At the Boltzmann equation in PET-MAD, on a structure that the potential relaxed and DFT didn't level, Ca2BN (No. 12) (temperature: 300) shows a mean width of the phonons, as a share of their frequency, at 300 K by the Boltzmann equation in a learned potential of 1.51 %, a share of the lattice thermal conductivity that is tunnelling between modes at 300 K by the Boltzmann equation in a learned potential of 1.88 %, a share of the heat-carrying phonons' scattering that is by four-phonon collisions at 300 K by the Boltzmann equation in a learned potential of 7.9 % and a free path beyond which half of the heat is carried at 300 K by the Boltzmann equation in a learned potential of 30.1 nm. According to Boltzmann transport at a constant relaxation time (r²SCAN's bands fitted to HSE06's, with spin-orbit coupling), Sn2BeMgP4 (No. 82) (temperature: 600, bands: hse06, doping: 19) has a Seebeck coefficient with 10¹⁹ electrons per cm³ at 600 K from the bands alone of -414 μV/K, a conductivity mass with 10¹⁹ electrons per cm³ at 600 K of 0.42 mₑ, a complexity factor with 10¹⁹ electrons per cm³ at 600 K of 5.1, a peak power factor with electrons at 600 K for 10 fs of 56.7 μW/(cm K²), a peak power factor with electrons at 600 K for 10 fs along the best axis of 77.2 μW/(cm K²) and a ratio of the best axis's peak power factor with electrons at 600 K to the worst axis's at that doping of 4.9. According to r2SCAN meta-GGA, stannite copper zinc germanium sulfide (No. 121) has a lattice thermal conductivity in its best direction at 300 K by the Boltzmann equation in r2SCAN of 9.76 W/(m K) and a rise in the lattice thermal conductivity in r2SCAN at 300 K with one isotope of each element of 1.15 %. Experimentally, MoS2 (P63/mmc) has an electron mass of 0.85 m_e (approximate, electron-doped surface layer, density of order 1e13 cm-2, ARPES). According to HSE06 with spin-orbit coupling where it matters, over all directions, molybdenite (molybdenum disulfide) (No. 194) has a mean electron effective mass of 0.64 electron masses. At the r2SCAN meta-GGA level, Ni3Ca (No. 166) shows a ratio of the second-greatest to the greatest of the three principal plasma energies of 1, a share of sunlight that a flat surface absorbs of 38 %, a transmittance of daylight through a film 10 nm thick of 26 %, a plasmonic quality −ε1/ε2 at 633 nm of 0.32, a reflectance at 633 nm of 60 % and a contrast of the reflectance between polarisations at 633 nm of 6 points. According to revTPSS, Nb2ZrC3 (No. 71) has a formation energy of -0.8 eV per atom. According to the bands' velocities (r²SCAN, with PBEsol's spin-orbit correction), Sc5GeTe5 (No. 12) has a plasma energy in r2SCAN, with any correction for spin-orbit coupling of 2.51 eV. At the r2SCAN meta-GGA level, Re4As5S4 (No. 216) shows a width of the hyperbolic range of photon energy of 0.00 eV, a chroma C* of 3, a lightness L* of 72, a redness a* of -3, a yellowness b* of 1 and a least plasma energy over polarisations of 1.64 eV. According to r2SCAN meta-GGA, B3 beryllium telluride has an electron-phonon coupling λ with 0.1 holes per atom in r2SCAN of 0.41, a logarithmic mean energy of the phonons that couple with 0.1 holes per atom in r2SCAN of 23.2 meV, a superconducting temperature by anisotropic theory with 0.1 holes per atom in r2SCAN of 0.9 K and a superconducting temperature with 0.1 holes per atom in r2SCAN of 1.0 K. At the r2SCAN meta-GGA level, Rh3SrAs2 (No. 12) shows a net magnetic moment of 0.0 μB per atom. According to r²SCAN, from the optical spectrum, Al6Ga2Fe (No. 2) (wavelength: 555, thickness: 10) has a plasma energy of the free electrons of 4.31 eV. According to r2SCAN meta-GGA, Ni5Fe4 (No. 139) has a largest atomic moment of 3.04 μB, a magnetisation of 1.80 T, a size of the spin polarisation at Fermi level of 69 % and a lead of parallel spins over the best other order of 73 meV per magnetic atom.